Computed values

Calculations on Ca3OsN3 [#176] with a learned potential, on a structure that the potential relaxed and DFT didn't yield a mean atomic volume of the structure optimised with a machine-learned potential and not with DFT of 16.49 A^3/atom, a MLIP formation energy (MLIP-relaxed structure, no DFT relaxation) of -0.613 eV atom⁻¹ and a MLIP energy above competing phases (MLIP-relaxed structure, no DFT relaxation) of 76 meV per atom. Calculations on CuGaAlF7 [#2] with the Bethe-Salpeter equation (on r²SCAN's bands) yield an Eb^BSE (lowest singlet exciton) of 2.079 eV, an energy of the first bright exciton relative to the lowest singlet exciton of 1298 meV, an energy of the first non-dark singlet exciton relative to the lowest singlet of 1298 meV, a total oscillator strength of the first bright excitonic transition of 0.17 per nm³, an oscillator strength f of the lowest-energy bright exciton, maximized over light polarization of 0.5 per nm³ and an exciton singlet–triplet splitting of 719.5 meV. With r²SCAN+rVV10, we obtain for LiTlS2 [#122] an E_f of -0.8 eV atom⁻¹. With DFT (r2SCAN), we obtain for Ti5ON4 [#166] an E_f of -2.1 eV atom⁻¹. With PBE0, we obtain for Ba7SrCaSi12O15(CN2)6N8 [#1] (remark: without LO-TO splitting) a highest optical phonon frequency at Γ of 2308 cm⁻¹. Calculations on CuSc3O5 [#55] with r²SCAN+U yield a mean atomic volume of 11 A^3/atom. With DFT (r2SCAN), we obtain for NaTaO2 [#187] an E_f of -2.4 eV atom⁻¹. Calculations on the (010) surface of KTlTe [Pnma] with r²SCAN+rVV10 yield a surface energy of 0.3 J/m2.